DFT results

Calculations on an H atom (of a hydroxyl; nearest O at 0.968 and 2.55 Å; its O has In at 2.24 Å (which has 5 O), In at 2.35 Å (6 O), In at 2.48 Å (4 O)) at interstitial H (charge -1; as a hydroxyl; nearest metals In at 2.7 Å, In at 2.8 Å, In at 2.9 Å, Ga at 2.9 Å and Ga at 2.9 Å) in amorphous multicomponent oxide with In, Ga and Zn cations in a mole ratio of 2:1:1 with HSE06 on r2SCAN geometries (remark: such values missed their lab check, which had only other elements; a learned potential made the glass; metals trap two of the electrons, and in HSE06 such forms are almost never as stable as charge +1; includes a lasting rearrangement of the glass) yield a ²H quadrupole coupling constant C_Q of 0.301 MHz and a quadrupolar asymmetry of 0.05.